Calculated properties

Formula  Space group  System  Functional  Atomic volume [Å³ per atom]
Sn₃Ge₂  P4/mbm, no. 127  +0.5% uniaxial strain along [110]  LDA  23.0